First-principles data

PBEsol ΔSCF on r²SCAN+rVV10 geometries predicts that a surface W atom (bonded to 10 W, and to S of the adsorbate; level with the adsorbate-free surface's top heavy atom) beside reacted MeSO3H (split into CH3O2S (on W) and OH (on W)) on clean W(110) (coverage 0.88 per nm²) (remark: its lab check passed, but had no case like this; other products may be lower) has a core-level W 4f7/2 binding energy (from the Fermi level, calibrated to one measured line) of 30.95 eV and a core-level W 4f7/2 binding-energy shift (relative to the substrate's own line) of -0.44 eV.